Computed values

r2SCAN meta-GGA predicts that Ba2Cu2PtO6 (R-3m) has a magnetic moment of 0.00 μB per atom. r2SCAN meta-GGA predicts that yttrium silver germanide (Y$_3$Ag$_2$Ge$_4$) (C2/m) has a permittivity at 633 nm (ε1) of 4.8 and a permittivity at 633 nm (ε2) of 21. r2SCAN meta-GGA gives AcPaPt2Ge2 (P-3m1) an electrons per atom (filled shells, Ac 6d) of 2.0, a band centre from the Fermi level (filled shells, Ac 6d) of -3.06 eV, an electrons per atom (filled shells, Ac 5f) of 0.4, a band centre from the Fermi level (filled shells, Ac 5f) of -2.93 eV, an electrons per atom (filled shells, Pa 6d) of 3.0 and a band centre from the Fermi level (filled shells, Pa 6d) of -3.62 eV. r²SCAN+U predicts that barium copper manganese fluoride (Ba$_2$CuMn$_2$F$_{14}$) (C2/c) has an electrons per atom (filled shells, F 2p) of 5.6 and a band centre from the valence band top (filled shells, F 2p) of -2.65 eV.